DFT results

* Heusler Ni₂TaGa, r2SCAN-relaxed structure: HSE06 + Boltzmann transport with a constant mean free path (remark: not checked against measurements; the lattice has imaginary phonons at 295 K in one or more functionals) transverse orbital magnetoresistance Δρ/ρ (averaged over three axes, with field times mean free path at 100 T nm) 0.63 %, transverse orbital magnetoresistance Δρ/ρ (averaged over three axes, with field times mean free path at 1000 T nm) 38 %, longitudinal orbital magnetoresistance Δρ/ρ (averaged over three axes, with field times mean free path at 100 T nm) 0.19 %, longitudinal orbital magnetoresistance Δρ/ρ (averaged over three axes, with field times mean free path at 1000 T nm) 3.3 %
* hexagonal La₂B₃Br (space group P6̄m2), r2SCAN-relaxed structure: LAK + Boltzmann transport with a constant mean free path (remark: not checked against measurements) transverse orbital magnetoresistance Δρ/ρ (averaged over three axes, with field times mean free path at 100 T nm) 4.5 %, transverse orbital magnetoresistance Δρ/ρ (averaged over three axes, with field times mean free path at 1000 T nm) 98 %, longitudinal orbital magnetoresistance Δρ/ρ (averaged over three axes, with field times mean free path at 100 T nm) 2.1 %, longitudinal orbital magnetoresistance Δρ/ρ (averaged over three axes, with field times mean free path at 1000 T nm) 29 %
* hexagonal Zr₅AgSb₃ (space group P6₃/mcm), r2SCAN-relaxed structure: r2SCAN+SOC + Boltzmann transport with a constant mean free path (remark: not checked against measurements) transverse orbital magnetoresistance Δρ/ρ (averaged over three axes, with field times mean free path at 100 T nm) 3.3 %, transverse orbital magnetoresistance Δρ/ρ (averaged over three axes, with field times mean free path at 1000 T nm) 66 %, longitudinal orbital magnetoresistance Δρ/ρ (averaged over three axes, with field times mean free path at 100 T nm) 1.3 %, longitudinal orbital magnetoresistance Δρ/ρ (averaged over three axes, with field times mean free path at 1000 T nm) 20 %
* orthorhombic Rb₂Au₃ (space group Immm), crystal structure from r²SCAN, cell edges a, b, c in order of increasing length: LAK + Boltzmann transport with a constant mean free path (remark: not checked against measurements) transverse orbital magnetoresistance Δρ/ρ (averaged over three axes, with field times mean free path at 100 T nm) 1.0 %, transverse orbital magnetoresistance Δρ/ρ (averaged over three axes, with field times mean free path at 1000 T nm) 23 %, longitudinal orbital magnetoresistance Δρ/ρ (averaged over three axes, with field times mean free path at 100 T nm) 0.47 %, longitudinal orbital magnetoresistance Δρ/ρ (averaged over three axes, with field times mean free path at 1000 T nm) 8.5 %
* LaPtGa (space group Pnma), r2SCAN structure, axes b < a < c: r2SCAN+SOC + Boltzmann transport with a constant mean free path (remark: not checked against measurements) transverse orbital magnetoresistance Δρ/ρ (averaged over three axes, with field times mean free path at 100 T nm) 3.7 %, transverse orbital magnetoresistance Δρ/ρ (averaged over three axes, with field times mean free path at 1000 T nm) 78 %, longitudinal orbital magnetoresistance Δρ/ρ (averaged over three axes, with field times mean free path at 100 T nm) 1.4 %, longitudinal orbital magnetoresistance Δρ/ρ (averaged over three axes, with field times mean free path at 1000 T nm) 26 %
* NbRu (space group P4/mmm), r2SCAN structure: HSE06 + Boltzmann transport with a constant mean free path (remark: not checked against measurements; the lattice has imaginary phonons at 295 K in one or more functionals) transverse orbital magnetoresistance Δρ/ρ (averaged over three axes, with field times mean free path at 100 T nm) 0.36 %, transverse orbital magnetoresistance Δρ/ρ (averaged over three axes, with field times mean free path at 1000 T nm) 18 %, longitudinal orbital magnetoresistance Δρ/ρ (averaged over three axes, with field times mean free path at 100 T nm) 0.19 %, longitudinal orbital magnetoresistance Δρ/ρ (averaged over three axes, with field times mean free path at 1000 T nm) 7.2 %
* rock-salt nickel monohydride, r2SCAN-relaxed structure: HSE06 + Boltzmann transport with a constant mean free path (remark: not checked against measurements) transverse orbital magnetoresistance Δρ/ρ (averaged over three axes, with field times mean free path at 100 T nm) 0.033 %, transverse orbital magnetoresistance Δρ/ρ (averaged over three axes, with field times mean free path at 1000 T nm) 2.6 %, longitudinal orbital magnetoresistance Δρ/ρ (averaged over three axes, with field times mean free path at 100 T nm) 0.077 %, longitudinal orbital magnetoresistance Δρ/ρ (averaged over three axes, with field times mean free path at 1000 T nm) 7.0 %
* hexagonal MgRh₆P₄ (space group P6̄m2), r2SCAN-relaxed structure: r2SCAN + Boltzmann transport with a constant mean free path (remark: not checked against measurements) transverse orbital magnetoresistance Δρ/ρ (averaged over three axes, with field times mean free path at 100 T nm) 3.1 %, transverse orbital magnetoresistance Δρ/ρ (averaged over three axes, with field times mean free path at 1000 T nm) 78 %, longitudinal orbital magnetoresistance Δρ/ρ (averaged over three axes, with field times mean free path at 100 T nm) 1.7 %, longitudinal orbital magnetoresistance Δρ/ρ (averaged over three axes, with field times mean free path at 1000 T nm) 25 %